{"compound": "C₁₄H₁₆O₅", "space_group": "P-1, no. 2", "method": "r2SCAN+rVV10 shifted to the HSE06 gap", "onset of direct absorption at 1 per μm [eV]": 4.45, "calculated onset above band gap [eV]": 0.01, "onset of direct absorption at 10 per μm [eV]": 5.06, "direct absorption at 589 nm [per μm]": 0.00, "efficiency of an ideal solar cell 0.5 μm thick by direct absorption [%]": 0.0}
{"compound": "Hg(NH₂)Cl", "space_group": "Pmma, no. 51", "method": "r2SCAN+rVV10 shifted to the HSE06 gap", "onset of direct absorption at 1 per μm [eV]": 4.54, "calculated onset above band gap [eV]": 0.66, "onset of direct absorption at 10 per μm [eV]": 5.26, "direct absorption at 589 nm [per μm]": 0.00, "efficiency of an ideal solar cell 0.5 μm thick by direct absorption [%]": 0.0}
{"compound": "Al₂Se₂S", "space_group": "C2/m, no. 12", "method": "r2SCAN+rVV10 shifted to the HSE06 gap", "onset of direct absorption at 1 per μm [eV]": 3.27, "calculated onset above band gap [eV]": 0.44, "onset of direct absorption at 10 per μm [eV]": 4.20, "direct absorption at 589 nm [per μm]": 0.00, "efficiency of an ideal solar cell 0.5 μm thick by direct absorption [%]": 2.2}
{"compound": "RbNbMoO₆", "space_group": "P3, no. 143", "method": "r2SCAN shifted to the HSE06 gap", "onset of direct absorption at 1 per μm [eV]": 4.71, "calculated onset above band gap [eV]": 0.08, "onset of direct absorption at 10 per μm [eV]": 4.77, "direct absorption at 589 nm [per μm]": 0.00, "efficiency of an ideal solar cell 0.5 μm thick by direct absorption [%]": 0.0}
{"compound": "Li₂Y₂NpS₆", "space_group": "C2/m, no. 12", "method": "r2SCAN shifted to the HSE06 gap", "onset of direct absorption at 1 per μm [eV]": 3.05, "calculated onset above band gap [eV]": 0.16, "onset of direct absorption at 10 per μm [eV]": 3.79, "direct absorption at 589 nm [per μm]": 0.00, "efficiency of an ideal solar cell 0.5 μm thick by direct absorption [%]": 3.5}
{"compound": "KBaBP2O8", "space_group": "Cc", "method": "r2SCAN shifted to the HSE06 gap", "onset of direct absorption at 1 per μm [eV]": 7.99, "calculated onset above band gap [eV]": 0.79, "onset of direct absorption at 10 per μm [eV]": 8.67, "direct absorption at 589 nm [per μm]": 0.00, "efficiency of an ideal solar cell 0.5 μm thick by direct absorption [%]": 0.0}
{"compound": "BiTiO₃Cl", "space_group": "C2/m, no. 12", "method": "r2SCAN+rVV10 shifted to the HSE06 gap", "onset of direct absorption at 1 per μm [eV]": 4.07, "calculated onset above band gap [eV]": 0.29, "onset of direct absorption at 10 per μm [eV]": 4.31, "direct absorption at 589 nm [per μm]": 0.00, "efficiency of an ideal solar cell 0.5 μm thick by direct absorption [%]": 0.0}
{"compound": "Cs₂CaV₂O₇", "space_group": "P2₁/c, no. 14", "method": "r2SCAN shifted to the HSE06 gap", "onset of direct absorption at 1 per μm [eV]": 5.20, "calculated onset above band gap [eV]": 0.11, "onset of direct absorption at 10 per μm [eV]": 5.29, "direct absorption at 589 nm [per μm]": 0.00, "efficiency of an ideal solar cell 0.5 μm thick by direct absorption [%]": 0.0}
{"compound": "TlAcNb₂O₇", "space_group": "P4/mmm, no. 123", "method": "r2SCAN shifted to the HSE06 gap", "onset of direct absorption at 1 per μm [eV]": 4.37, "calculated onset above band gap [eV]": 1.27, "onset of direct absorption at 10 per μm [eV]": 5.12, "direct absorption at 589 nm [per μm]": 0.00, "efficiency of an ideal solar cell 0.5 μm thick by direct absorption [%]": 0.4}
{"compound": "CsMnI2Br", "space_group": "I4cm", "method": "r2SCAN+U+rVV10 shifted to the HSE06 gap", "onset of direct absorption at 1 per μm [eV]": 3.61, "calculated onset above band gap [eV]": 0.20, "onset of direct absorption at 10 per μm [eV]": 4.03, "direct absorption at 589 nm [per μm]": 0.00, "efficiency of an ideal solar cell 0.5 μm thick by direct absorption [%]": 0.8}
{"compound": "C₁₂H₃₀N₄O₄", "space_group": "P-1, no. 2", "method": "r2SCAN+rVV10 shifted to the HSE06 gap", "onset of direct absorption at 1 per μm [eV]": 7.15, "calculated onset above band gap [eV]": 0.07, "onset of direct absorption at 10 per μm [eV]": 7.18, "direct absorption at 589 nm [per μm]": 0.00, "efficiency of an ideal solar cell 0.5 μm thick by direct absorption [%]": 0.0}
{"compound": "K₄SnSiSe₆", "space_group": "P1, no. 1", "method": "r2SCAN+rVV10 shifted to the HSE06 gap", "onset of direct absorption at 1 per μm [eV]": 2.96, "calculated onset above band gap [eV]": 0.11, "onset of direct absorption at 10 per μm [eV]": 3.23, "direct absorption at 589 nm [per μm]": 0.00, "efficiency of an ideal solar cell 0.5 μm thick by direct absorption [%]": 5.1}